Simulation summary

| Formula | Symmetry | Case | Method | Remark | Result |
|---|---|---|---|---|---|
| amorphous InGaZnO4 of low density (5.53 g/cm³) | - | Ga atom (neighbours O at 1.80, 1.91, 1.94 and 1.95 Å; nearest metal Zn at 2.79 Å; 2.25 Å from the defect) at an O vacancy holding two H (charge +1; as two H on metals; the missing O was bonded to 2 In, 1 Ga and 1 Zn; nearest metals Ga at 1.7 Å, Zn at 2.0 Å, In at 2.6 Å, In at 2.9 Å and Ga at 3.1 Å) | r2SCAN | a learned potential made the glass; the structure isn't a minimum in HSE06; this method's Ga and In couplings were 30 to 70% too small in two measured radicals; the isotropic part lacks core polarization; this form is never the stable one in HSE06 | isotropic hyperfine parameter for ⁶⁹Ga -80.6 MHz; ⁶⁹Ga principal HFCC (smallest in magnitude) -66.9 MHz; intermediate-magnitude principal component of the gallium-69 hyperfine interaction -86.7 MHz; largest-magnitude principal component of the gallium-69 hyperfine interaction -88.2 MHz |
| MoSi2 | I4/mmm | Ni at the Mo position | RPBE | not checked against measurements | defect formation energy relative to the lowest-energy Ni site at the Mo-rich limit where a native defect becomes spontaneous 3.97 eV; defect formation energy relative to the lowest-energy Ni site at the Si-rich limit where a native defect becomes spontaneous 0.00 eV; ΔEf relative to the most stable Ni site (midpoint chemical potentials) 0.00 eV |
| aqueous Sc-N scission with HCl as the etching species (Sc(OH)2(H2O)-NHSc(OH)2(H2O) cluster for ScN) | - | explicit solvation by 3 extra waters, 1 molar etchant in preassociated form, bond from metal to entering group formed first | ωB97M-V/SMD//B3LYP-D4 | this method missed its lab check; includes the metal's uptake of water; the metal may hold too few waters; forms with a further bridge, which can be much lower, were left out | free energy of the pre-reaction complex with respect to the isolated reactants at 25 °C -127.2 kJ mol⁻¹; ΔG of TS1 for Sc-Cl bond formation at 25 °C with respect to the separate reactants -79.2 kJ mol⁻¹; relative Gibbs energy ΔG of the intermediate (bond uncleaved, incoming non-water group bound to the metal, 25 °C, separated reactants as zero) -125.3 kJ mol⁻¹; ΔG(separated reactants → TS2) for Sc–N bond cleavage with transfer of hydrogen at 25 °C -61.1 kJ mol⁻¹; Gibbs free energy change from the separated reactants to the product complex at 25 °C -153.1 kJ mol⁻¹ |
| 4H-SiC | - | Mo at the C position, lattice site of multiplicity 2 and Wyckoff letter b, bonded to 4 Si, bond lengths averaging 1.88 Å | HSE06 | - | nearest-neighbour Mo–Si distance, charge state 0 2.19 angstrom; off-centre displacement of the Mo atom at charge 0 1.10 angstrom; nearest-neighbour Mo–Si distance, charge state -1 2.23 angstrom; off-centre displacement of the Mo atom at charge -1 1.11 angstrom |
| In(OH)F(H2O)–NHIn(OH)2(H2O) + H3O⁺(aq) (In–N acid hydrolysis, InN cluster model) | - | 1 M etchant, +3 explicit H2O, hydrolytic cleavage | ωB97M-V/SMD//B3LYP-D4 | this method missed its lab check; includes the metal's uptake of water; the metal may hold too few waters; forms with a further bridge, which can be much lower, were left out | ΔE_elec of the reactant complex vs. separated reactants -160.0 kJ mol⁻¹; electronic energy of the transition state relative to the separated reactants (In-N breaks and 2 H transfers) -80.5 kJ/mol; electronic energy of the post-reactive complex measured from the reactants at infinite separation -146.5 kJ mol⁻¹ |
| Si | - | Zn substitutional adjacent to a Ge substitutional, charge +1, spin 3/2, about C3v symmetry, nucleus: Si with 4 Si at 2.35 to 2.36 Å, 3.82 Å from the atom with the most spin, mean of 3 alike | HSE06 | the ground state is unsure; probably depends on the cell's size; sensitive to the k-mesh; the isotropic part lacks core polarization | ²⁹Si HFC Axx (principal value of smallest magnitude) 1.42 MHz; middle principal silicon-29 HFC value by magnitude 1.53 MHz; silicon-29 hyperfine interaction along the principal axis of strongest coupling -2.78 MHz |
| freestanding (110)-oriented tetragonal Hf0.5Zr0.5O2 (P42/nmc) thin film with a thickness of 6 cation layers | - | orientation given in the axes of a 3.6 × 3.6 × 5.2 Å cell, Hf planes alternating with Zr planes, 1 H2O per surface, in-plane cell area 26 Å² | HSE06 on r2SCAN+rVV10 geometries | not checked against measurements; it may have no barrier to the lower form; sensitive to the arrangement of H; only metastable; the k-mesh can miss a band edge | χ (bulk CBM, two-surface average) 1.98 eV |
| thermal ALD of Mo on Mo(110) from MoH2(EtCp)2, then CH3CH2I, then H2 | - | doses: 10 Pa for 2 s then 100 Pa for 10 s then 100 Pa for 10 s, with 5 s purges | a mean-field microkinetic model on r2SCAN+rVV10//rev-vdW-DF2 (worse than guessing on published processes) | this model missed its lab check; the precursor already loosens a ligand as it lands; the model has no sink for the precursor's carbon, so any that stays limits growth; no growth of Mo, with solid MoC favoured; that may be false, as this functional puts deposition too far uphill | net number of Mo atoms deposited per unit area per cycle at 100 °C 0.00 atoms/nm²; net number of Mo atoms deposited per unit area per cycle at 200 °C 0.00 atoms/nm²; net number of Mo atoms deposited per unit area per cycle at 400 °C 0.00 atoms/nm² |